crystal; space group; system; theory; valence band maximum below the vacuum level [eV]
ordered Zr0.5Ti0.5O2; C2/m; (100) face, 12.2 Å thick; PBE; 7.2
MgS (magnesium sulfide); P63mc; (10-10) face, 6.9 Å thick; RPBE; 6.1